According to r2SCANh, Na2KBP2 in C2/m, No. 12 has a theoretical band gap of 2.71 eV.
At the r2SCAN+rVV10 level, Nb10O23I4 in Cmm2, No. 35 shows a formation energy of -2.60 eV/atom.
At the r2SCAN+rVV10 level, Mg2P2Se6 in P-31m, No. 162 shows a density of 4.03 g/cm³, an energy above competing phases of -91 meV/atom and a cohesive energy of 3.42 eV/atom.
According to HSE06 hybrid DFT, TlRbF4 in Pbcm, No. 57 has a theoretical band gap of 4.54 eV.
At the HSE06+D3 level, Cs2NO2Cl in Pmc2_1, No. 26 shows a net magnetic moment of 0.00 μB/atom.
According to r2SCAN+rVV10, CrLi2Cl6 in P-31m, No. 162 has a theoretical band gap of 0.00 eV.
According to r2SCAN with independent particles and HSE06's gap, at long wavelengths, CdSe2C2N2 in P2_1/c, No. 14 (gap: HSE06, wavelength: 589, thickness: 500) has a long-wave refractive index by independent particles of 2.01 and a long-wave birefringence by independent particles of 0.411.
According to Boltzmann equation in r2SCAN+rVV10, Li2Se2 in P6_3/mmc, No. 194 (temperature: 300, grain: 50) has a mean width of the phonons, as a share of their frequency, at 300 K by the Boltzmann equation in r2SCAN of 17.5 %.
In experiments on KIO3 (monoclinic), the density is 3.93 g/cm³ (305 K). According to r2SCAN+rVV10, rhombohedral KIO3 has a density of 4.13 g/cm³, an energy above competing phases of 9 meV/atom and a cohesive energy of 3.23 eV/atom.
According to r2SCAN+rVV10, Mo3Ti2Si3 in Fmm2, No. 42 has a formation energy of -0.64 eV/atom.
According to r2SCAN+rVV10, Rb2H2TeSe in Pm has a net magnetic moment of 0.00 μB/atom.
At the r2SCAN meta-GGA level, GaPt4Li8Sb3 in P-43m, No. 215 shows a width of the hyperbolic range of photon energy of 0.00 eV, a chroma C* of 51, a lightness L* of 80, a redness a* of 10, a yellowness b* of 50 and a least plasma energy over polarisations of 5.01 eV.